Bi4V2O11 (space group Cm) by r2SCAN meta-GGA → modulus of rigidity 29.6 GPa, Young modulus 74.6 GPa, Poisson's ratio ν 0.26, calculated density 7.64 g/cm^3, bulk modulus under hydrostatic loading 48.7 GPa, universal anisotropy index (5G_V/GR + KV/KR − 6) 1.3
Na3Tl3HgCl8 (space group R-3m) by HSE06 hybrid DFT → calculated direct gap Eg^dir 3.71 eV, bandgap calculated with spin–orbit coupling (SOC) 3.56 eV, calculated lowest direct bandgap including spin-orbit interaction 3.70 eV
AgY2Ge2 (space group P4/mbm, No. 127) by r2SCAN meta-GGA → ΔHf -0.78 eV atom⁻¹
Cu3Zn3Te2O12 (space group I213) by r²SCAN+U → unsigned on-site spin magnetic moment (Cu, w/ SOC) 0.72 μB